DFT results

crystal	case	functional	remark	result
F as an interstitial at the interface of Ge on Si(110)	1.59×10¹⁴ per cm²	r²SCAN	-	energy relative to the main interface site (as an interstitial, in the interior of Si) -0.03 eV; energy relative to the main interface site (as an interstitial, in the interface) 0.00 eV; energy relative to the main interface site (as an interstitial, in the interior of Ge) -0.05 eV
S in place of As at the interface of Pd(001) on GaAs(001)	1.56×10¹⁴ per cm²	HSE06	an idealized interface; the same calculation in r2SCAN failed its lab check on Si and Ge	energy relative to the main interface site (in place of As, in the interior of GaAs) 1.21 eV; energy relative to the main interface site (in place of As, in the fourth atomic layer of GaAs) 0.48 eV; energy relative to the main interface site (in place of As, in the second atomic layer of GaAs) 0.00 eV
Al in place of Si at the interface of ZrSi2(010) on Si(001)	1.69×10¹⁴ per cm²	r²SCAN	the contact is strongly strained; an idealized interface; this method failed its lab check	energy relative to the main interface site (in place of Si, in the interior of Si) 1.24 eV; energy relative to the main interface site (in place of Si, in the seventh atomic layer of Si) 1.15 eV; energy relative to the main interface site (in place of Si, in the third atomic layer of Si) 0.69 eV; energy relative to the main interface site (in place of Si, in the first atomic layer of Si) 0.43 eV; energy relative to the main interface site (in place of Si, in the second atomic layer of ZrSi2) 0.00 eV; energy relative to the main interface site (in place of Si, in the third atomic layer of ZrSi2) 0.28 eV
substitutional Pb on the Ge site at the GaAs/Ge(110) interface	1.46×10¹⁴ atoms/cm²	r²SCAN	-	energy relative to the main interface site (in place of Ge, in the interior of Ge) 0.11 eV; energy relative to the main interface site (in place of Ge, in the fourth atomic layer of Ge) 0.10 eV; energy relative to the main interface site (in place of Ge, in the second atomic layer of Ge) 0.09 eV; energy relative to the main interface site (in place of Ge, in the first atomic layer of Ge) 0.00 eV
interstitial F at the NiGe(010)/Ge(001) interface	1.55×10¹⁴ atoms/cm²	HSE06	another sort of site lies lower; a lone dopant may differ; an idealized interface; the same calculation in r2SCAN failed its lab check	energy relative to the main interface site (as an interstitial, in the interior of Ge) 0.92 eV; energy relative to the main interface site (as an interstitial, in the interface) 0.00 eV; energy relative to the main interface site (in place of Ge, in the first atomic layer of NiGe) -0.80 eV; energy relative to the main interface site (as an interstitial, in the interior of NiGe) 2.29 eV
substitutional C on the Ge or Si site at the SiO₂/Si₀.₅Ge₀.₅(001) heterointerface	1.62×10¹⁴ atoms/cm²	r²SCAN	energies inside the oxide are probably several eV too high; an idealized interface; this method failed its lab check	energy relative to the main interface site (in place of Si, in the interior of Si0.5Ge0.5) 0.99 eV; energy relative to the main interface site (in place of Ge, in the interior of Si0.5Ge0.5) 1.00 eV; energy relative to the main interface site (in place of Ge, in the sixth atomic layer of Si0.5Ge0.5) 0.95 eV; energy relative to the main interface site (in place of Si, in the third atomic layer of Si0.5Ge0.5) 0.78 eV; energy relative to the main interface site (in place of Si, in the second atomic layer of Si0.5Ge0.5) 0.19 eV; energy relative to the main interface site (in place of Ge, in the second atomic layer of Si0.5Ge0.5) 0.00 eV
Au(001) contact on β-Ga₂O₃(100) with Ga replaced by Hf at the interface	2.83×10¹⁴ atoms/cm²	HSE06	a lone dopant may differ; an idealized interface; the same calculation in r2SCAN failed its lab check on Si and Ge	energy relative to the main interface site (in place of Ga, in the interior of β-Ga2O3) 1.35 eV; energy relative to the main interface site (in place of Ga, in the fourth atomic layer of β-Ga2O3) 1.88 eV; energy relative to the main interface site (in place of Ga, in the first atomic layer of β-Ga2O3) 0.00 eV
O as an interstitial at the interface of NiSi2(111) on Si(111), type B	1.95×10¹⁴ per cm²	r²SCAN	an idealized interface; this method failed its lab check	energy relative to the main interface site (as an interstitial, in the interior of Si) -0.11 eV; energy relative to the main interface site (as an interstitial, in the interface) 0.00 eV; energy relative to the main interface site (as an interstitial, in the interior of NiSi2) 1.40 eV
Ga in place of Ge at the interface of NiGe(101) on Ge(111)	1.79×10¹⁴ per cm²	HSE06	an idealized interface; the same calculation in r2SCAN failed its lab check	energy relative to the main interface site (in place of Ge, in the interior of Ge) 0.86 eV; energy relative to the main interface site (in place of Ge, in the third atomic layer of Ge) 0.66 eV; energy relative to the main interface site (in place of Ge, in the first atomic layer of NiGe) 0.00 eV; energy relative to the main interface site (in place of Ge, in the interior of NiGe) 0.30 eV
Bi in place of Ge or Si at the interface of CoSi2(001) on Si0.5Ge0.5(001)	1.62×10¹⁴ per cm²	HSE06	the contact is strongly strained; a lone dopant may differ; an idealized interface; the same calculation in r2SCAN failed its lab check	energy relative to the main interface site (in place of Ge, in the interior of Si0.5Ge0.5) 0.80 eV; energy relative to the main interface site (in place of Si, in the third atomic layer of Si0.5Ge0.5) 0.42 eV; energy relative to the main interface site (in place of Ge, in the first atomic layer of Si0.5Ge0.5) 0.11 eV; energy relative to the main interface site (in place of Si, in the first atomic layer of CoSi2) 0.00 eV; energy relative to the main interface site (in place of Si, in the interior of CoSi2) 1.58 eV
carbon replacing germanium or silicon at the interface between the Ge layer and the Si₀.₂₅Ge₀.₇₅(001) substrate	1.59×10¹⁴ atoms/cm²	r²SCAN	the alloy is an ordered stand-in	energy relative to the main interface site (in place of Ge, in the first atomic layer of Si0.25Ge0.75) 0.00 eV; energy relative to the main interface site (in place of Ge, in the interior of Ge) 0.13 eV
PtSi(110)/Si₀.₅Ge₀.₅(111) interface with P substituted for Ge or Si	1.25×10¹⁴ atoms/cm²	HSE06	a lone dopant may differ; an idealized interface; the same calculation in r2SCAN failed its lab check	energy relative to the main interface site (in place of Ge, in the interior of Si0.5Ge0.5) 1.24 eV; energy relative to the main interface site (in place of Ge, in the third atomic layer of Si0.5Ge0.5) 0.47 eV; energy relative to the main interface site (in place of Si, in the first atomic layer of PtSi) 0.00 eV; energy relative to the main interface site (in place of Si, in the interior of PtSi) 1.99 eV
S_Si substitutional defect at the Si(001)-SiO₂ interface, abrupt-interface model	1.69×10¹⁴ atoms/cm²	r²SCAN	another sort of site lies lower; energies inside the oxide are probably several eV too high; a lone dopant may differ; an idealized interface; this method failed its lab check	energy relative to the main interface site (in place of O, in the interior of SiO2) -1.29 eV; energy relative to the main interface site (in place of Si, in the interior of SiO2) 7.85 eV
Pt in place of Ti at the interface of TiN(001) on InP(001)	1.43×10¹⁴ per cm²	r²SCAN	the contact is strongly strained; an idealized interface; this method failed its lab check on Si and Ge	energy relative to the main interface site (in place of Ti, in the interface) 0.00 eV; energy relative to the main interface site (in place of Ti, in the first atomic layer of TiN) 2.14 eV; energy relative to the main interface site (in place of Ti, in the interior of TiN) 4.22 eV
As in place of Si at the interface of Ti5Si3(10-11) on Si(001)	1.69×10¹⁴ per cm²	HSE06	another sort of site lies lower; the contact is strongly strained; an idealized interface; the same calculation in r2SCAN failed its lab check	energy relative to the main interface site (in place of Si, in the interior of Si) 1.17 eV; energy relative to the main interface site (in place of Si, in the third atomic layer of Si) 0.75 eV; energy relative to the main interface site (in place of Si, in the fourth atomic layer of Ti5Si3) 0.00 eV; energy relative to the main interface site (in place of Si, in the interior of Ti5Si3) -0.04 eV
SiO₂/Si(001):La_Si, interface site, graded model	1.69×10¹⁴ atoms/cm²	r²SCAN	a nearly equal site gives another shift; energies inside the insulator are largely the cost of charging the slab; a lone dopant may differ; an idealized interface; this method failed its lab check	energy relative to the main interface site (in place of Si, in the interior of Si) 1.75 eV; energy relative to the main interface site (in place of Si, in the sixth atomic layer of Si) 1.79 eV; energy relative to the main interface site (in place of Si, in the third atomic layer of Si) 1.49 eV; energy relative to the main interface site (in place of Si, in the first atomic layer of Si) 0.05 eV; energy relative to the main interface site (in place of Si, in the interface) 0.00 eV; energy relative to the main interface site (in place of Si, in the interior of SiO2) 2.49 eV
substitutional S on Ge or Si sites at the Si₀.₅Ge₀.₅/Si(111) interface	1.95×10¹⁴ atoms/cm²	r²SCAN	the alloy is an ordered stand-in	energy relative to the main interface site (in place of Si, in the interior of Si) 0.07 eV; energy relative to the main interface site (in place of Si, in the sixth atomic layer of Si) 0.07 eV; energy relative to the main interface site (in place of Si, in the third atomic layer of Si) 0.07 eV; energy relative to the main interface site (in place of Si, in the second atomic layer of Si) 0.00 eV; energy relative to the main interface site (in place of Si, in the first atomic layer of Si) 0.10 eV; energy relative to the main interface site (in place of Si, in the interior of Si0.5Ge0.5) 0.17 eV